Calculated properties

* PdSn₂ in Fm3̄m, under uniaxial strain of +3% in the [001] direction: PET-OMAD-S (machine-learned potential) (remark: without LO-TO splitting) highest optical phonon frequency at Γ 139 cm⁻¹
* Zr₂SiGeO₈ in I4̄m2: SevenNet-0 (machine-learned potential) (remark: without LO-TO splitting) highest optical phonon frequency at Γ 924 cm⁻¹